[PBE+D3(BJ)] monoclinic As2S3 (No. 12), on the lattice of As2Se3 (remark: without LO-TO splitting): highest optical phonon frequency at Γ = 343 cm-1
[vdW-DF-C09] cubic Li2Sn (No. 225) (remark: without LO-TO splitting): highest optical phonon frequency at Γ = 305 cm-1